Computed values

- hydroxylated β-Ga$_{2}$O$_{3}$(010) at a terminal OH coverage of 5.8 nm⁻² and a bridging OH coverage of 5.8 nm⁻², surface Ga atom (bonded to 5 O, and to O of the adsorbate; 1.7 Å below the adsorbate-free surface's top heavy atom) beside the adsorbed product of the step O-Sn(NMe2)3* + H2O → O-Sn(NMe2)2(OH)* + HNMe2 (earlier: Sn(NMe2)4 binds at O-H and loses NMe2 as HNMe2), adsorbate coverage of 0.73 per nm²: HSE06 ΔSCF on r2SCAN+rVV10 geometries (remark: its lab check passed, but had no case like this; the product may have lower forms) gallium 2p3/2 core-electron binding energy shift (ΔCEBE) from the same level in the substrate -0.10 eV